| formula | space group | case | theory | result |
|---|---|---|---|---|
| tetragonal Ge$_{2}$Mo | - | - | LDA | wavenumber of the lowest-lying optical phonon at the Brillouin zone centre (negative if imaginary) 193.8 1/cm |
| TcPd2PtO6 | Cmmm | - | PET-OMat-S (machine-learned potential) | wavenumber of the lowest-lying optical phonon at the Brillouin zone centre (negative if imaginary) 103.3 1/cm |
| Pb$_{2}$SSe$_{2}$Sn | P$\bar{3}$m1 | (10$\bar{1}$0) biaxial strain, ε = +2% | r2SCAN | wavenumber of the lowest-lying optical phonon at the Brillouin zone centre (negative if imaginary) -53.27 1/cm |
| P$_{2}$Se$_{5}$ | Fdd2 | constrained to the As$_{2}$Se$_{5}$ lattice | PBEsol | wavenumber of the lowest-lying optical phonon at the Brillouin zone centre (negative if imaginary) 10.03 1/cm; direction-averaged optical dielectric constant 5.099; directionally averaged long-wavelength refractive index 2.258 |
| Rh3Pd3Zn3InGa2 | Cmm2 | at 8 GPa | PBEsol | wavenumber of the lowest-lying optical phonon at the Brillouin zone centre (negative if imaginary) 62.57 1/cm |
| CsSnF2Br | Cm | - | PBEsol+D3(BJ) | wavenumber of the lowest-lying optical phonon at the Brillouin zone centre (negative if imaginary) 47.39 1/cm |
| Br$_{2}$ClI$_{3}$Rb$_{2}$Zr | Cm | ε_[001] = +2%, uniaxial | PBEsol | wavenumber of the lowest-lying optical phonon at the Brillouin zone centre (negative if imaginary) 17.99 1/cm; direction-averaged optical dielectric constant 3.922; directionally averaged long-wavelength refractive index 1.980 |
| As$_{4}$CaMg$_{5}$ | P$\bar{3}$m1 | (10$\bar{1}$0) biaxial strain, ε = -4.5% | HSE12 | wavenumber of the lowest-lying optical phonon at the Brillouin zone centre (negative if imaginary) 72.21 1/cm |